Simulation summary

We ran HISS on near-interface H interstitial in the o-Hf$_{0.5}$Zr$_{0.5}$O$_{2}$(100)/a-SiO$_{2}$ stack (4.1 Å into the orthorhombic Hf0.5Zr0.5O2 from interface 2, bonded to 1 O at charge +1, bonded to 1 Hf + 2 Zr at charge -1) (remark: one site in one model; one charge is only metastable; the H stays a proton, with its electrons on the stack's own atoms; its depth differs with its charge; the same calculation in HSE06 missed its lab check) and found that its Fermi energy, from the orthorhombic Hf$_{0.5}$Zr$_{0.5}$O$_{2}$ VBM, at which charge states +1 and 0 are equally stable is 6.64 eV.